* protonolysis reaction TaBr5 + (CH3)3CNH2 → Ta((CH3)3CNH)Br4 + HBr in the gas phase: ωB97M-V//ωB97X-D3(BJ) Eckart tunneling correction factor for the highest transition state at 100 °C 1.1, Eckart tunneling correction factor for the highest transition state at 200 °C 1.1, Eckart tunneling correction factor for the highest transition state at 300 °C 1, Eckart tunneling correction factor for the highest transition state at 400 °C 1
* gas-phase protolysis SiH(N(CH3)2)(OH)2 + H2O → Si(N(CH3)2)(OH)3 + H2: ωB97M-V//ωB97X-D3(BJ) Eckart tunneling correction factor for the highest transition state at 100 °C 2.5, Eckart tunneling correction factor for the highest transition state at 200 °C 1.7, Eckart tunneling correction factor for the highest transition state at 300 °C 1.4, Eckart tunneling correction factor for the highest transition state at 400 °C 1.3